compound, symmetry, system, theory, remark, result
silicon, -, "defect pair of a Pt substitutional and a B substitutional, N↑ − N↓ equivalent to 0 μB at q = +1 and 1 μB at q = 0", hybrid DFT (HSE06), such energies were too low in their lab check, "vertical emission energy for radiative electron capture at charge state +1 0.78 eV; E_abs for electron photoemission to the conduction band from q = 0 (vertical) 0.94 eV; vertical transition energy for radiative hole capture, initial charge state 0 0.20 eV; vertical excitation energy from the VBM to the defect level, initial charge state +1 0.36 eV"
the gas-phase dissociative ionization e⁻ + CoF(CO)3 → CoF(CO)2⁺ + CO + 2 e⁻, -, -, CCSD(T)//ωB97X-D3(BJ), not checked against measurements; some of this molecule's thresholds have a large triples correction; a ground state's spin is unsure, thermodynamic threshold energy at 0 K 9.50 eV
alpha-quartz silica, "P3221, #154", "defect pair of interstitial F and a C-for-Si substitution, N↑ − N↓ equivalent to 1 μB at q = -2 and 0 μB at q = -3", DD-r²SCAN, it has rearranged away from the named sites; a lower electronic state was found; the pair isn't bound at some charges; an unsure charge correction; such values missed their lab check, "lattice relaxation energy in charge state -2, starting from the relaxed structure of charge state -3 4.06 eV; lattice relaxation energy in charge state -3, starting from the relaxed structure of charge state -2 3.58 eV"
IrAl, "Pm-3m, #221", "vacancy-mediated migration of Mo, replacing iridium, with an iridium-site vacancy as its partner", RPBE on r²SCAN geometries, the same calculation in r2SCAN missed its lab check; may not be converged with the cell's size; a structure wasn't relaxed in its final electronic state; an upper bound, diffusion activation energy at constant vacancy concentration 4.75 eV
hafnium oxide, "Pca21, #29", "C-for-O substitution, O site type: 3 × Hf at mean 2.10 Å, spin polarization 0 μB at q = 0 and 1 μB at q = -1, metastable minimum used for q = -1", DFT (r2SCAN), a lower electronic state was found; from an extrapolated curve; such values missed their lab check, "lattice relaxation energy in charge state -1, starting from the relaxed structure of charge state 0 3.26 eV"
rutile titanium dioxide, -, "Ni-for-Ti substitution, charge +2, spin 1, about Cs symmetry, nucleus: O with 3 Ti at 1.88 to 2.13 Å, 2.74 Å from the atom with the most spin", DD-PBE0 on HSE06 geometries, "a lower, rearranged state exists; the ground state is unsure", a_iso(¹⁷O) -4.61 MHz; ¹⁷O anisotropic HFCC A_aniso (A∥ = A_iso + 2A_aniso) 2.83 MHz; ¹⁷O C_Q -1.70 MHz; local spin population from Voronoi analysis 0.062 electrons
beta-silicon nitride, -, "defect pair of a Mg-for-Si substitution and a C-for-N substitution, charge 0, spin 1/2, on the N site with 3 Si at a mean 1.73 Å, about C1 symmetry, nucleus: N with 3 Si at 1.71 to 1.72 Å, 2.56 Å from the atom with the most spin", PBEsol on HSE06 geometries, -, isotropic hyperfine parameter A_iso of ¹⁴N 2.22 MHz; ¹⁴N anisotropic hyperfine constant b (A∥ = a + 2b) 2.88 MHz; quadrupolar coupling constant C_Q for nitrogen-14 -1.68 MHz; local spin population from Voronoi analysis 0.052 electrons
clean GaN(0001)-(2×2) with Ga adatoms, -, "neutral S atom on N's site, surface cell area 1.05 nm²", r²SCAN+rVV10, the polar slab has an unscreened field, avg. S-host bond length (S in atomic layer 2) 2.33 Å; mean length of the S atom's bonds to the host in the fourth atomic layer 2.28 Å; average S–host bond length for S in the sixth atomic layer 2.25 Å
beta-gallium oxide, -, "As-for-Ga substitution, charge +1, spin 1/2, on the Ga site with 4 O at a mean 1.84 Å, about Cs symmetry, nucleus: Ga with 4 O at 1.83 to 1.86 Å, 5.89 Å from the atom with the most spin", hybrid DFT (HSE06), this charge is never the stable one; the isotropic part lacks core polarization, ⁶⁹Ga A-tensor eigenvalue of least magnitude 21.1 MHz; intermediate-magnitude principal value of the ⁶⁹Ga hyperfine tensor 21.2 MHz; ⁶⁹Ga A-tensor eigenvalue of largest magnitude 24.9 MHz
a-In–Ga–Zn–O with cation ratio In:Ga:Zn = 2:1:1, -, "O atom (neighbours Ga at 1.82 Å (which has 4 O), In at 2.13 Å (5 O), Zn at 2.21 Å (5 O), In at 2.45 Å (6 O)), sample 5, generated by quenching, no defect introduced, smeared by 1 eV, energy axis anchored to the peak position measured for ZnO", LAK with a full core hole on r²SCAN geometries, not checked against measurements; a learned potential made the glass, "X-ray absorption cross-section σ at O K-edge peak 1 of 5 0.87 Mb; maximum cross-section σ_max of O K-edge absorption peak 2 of 5 0.84 Mb; O K-edge absorption cross section at the 3rd of 5 peaks 0.78 Mb; O K-edge NEXAFS peak height (absolute cross section, 4th of 5 peaks) 0.77 Mb; O K-edge NEXAFS peak height (absolute cross section, 5th of 5 peaks) 0.34 Mb"
titanium monosilicide, "Pnma, #62", Cd-for-Ti substitution, RPBE on r²SCAN geometries, not checked against measurements, heat of solution of cadmium (references: bulk Cd and bulk Ti) 3.73 eV
2H-tungsten diselenide, -, "defect pair of a P-for-Se substitution and an O-for-Se substitution, 2H polytype, at the measured lattice, charge -1, C3v symmetry, local vibrational mode: the highest of 5", hybrid DFT (HSE06), -, harmonic wavenumber ν̃ 559 cm⁻¹
Al(N(CH3)2)3 adsorbed on Al/Ni-terminated NiAl(110) precovered with 3.0 (Cp) per nm², -, 1.64 nm² cell, RPBE//rev-vdW-DF2, the same calculation in rev-vdW-DF2 missed its lab check on clean surfaces; it binds differently on the clean surface, "E_ads − E_ads(clean surface), positive if weaker 1.27 eV"
Hf0.5Zr0.5O2 in the tetragonal P42/nmc phase with 9.38% lanthanum and 9.38% vanadium substitution on the cation sublattice, -, "zero stress, one Hf13Zr13La3V3O64 special quasirandom structure (SQS)", DFT (PBEsol), "not checked against measurements; the tetragonal cell is distorted, and is tetragonal only on average", average high-frequency dielectric constant ε_∞ 5.51
clean Ta(110), -, "surface Ta atom (bonded to 10 Ta, and to 2 C and 2 O of the adsorbate; level with the adsorbate-free surface's top heavy atom) beside reacted W(CO)6 (split into C5O5W (on Ta) and CO (on Ta)), surface coverage 0.81 nm⁻²", r²SCAN+rVV10, other products may be lower, smallest bonded Ta–Ta distance 2.81 Å; longest Ta–Ta bond length 3.32 Å; minimum substrate–adsorbate bond length d(Ta–C) 2.21 Å; max. Ta-C bond length (substrate-adsorbate) 2.22 Å; minimum substrate–adsorbate bond length d(Ta–O) 2.29 Å; max. Ta-O bond length (substrate-adsorbate) 2.32 Å
aluminum nitride, -, "Ru-for-Al substitution, charge +2, spin 1/2, about Cs symmetry, nucleus: N with 1 Ru at 1.89 Å and 3 Al at 1.95 to 1.97 Å, 1.89 Å from the atom with the most spin, mean of 2 alike", PBEsol on HSE06 geometries, -, isotropic hyperfine parameter A_iso of ¹⁴N -0.28 MHz; ¹⁴N anisotropic hyperfine constant b (A∥ = a + 2b) 3.13 MHz; quadrupolar coupling constant C_Q for nitrogen-14 2.05 MHz; local spin population from Voronoi analysis 0.050 electrons